Crystal, Space group, System, Method, Result
CdRuF₆, "R3̄, no. 148", -, SevenNet-l3i5 (machine-learned potential), ΔE_f -1.95 eV atom⁻¹
NbRu2Al, Fm-3m, +1% biaxial strain in the (001) plane, HSE06, lowest Γ-point phonon frequency excluding acoustic modes (imaginary reported as negative) 202.3 cm^-1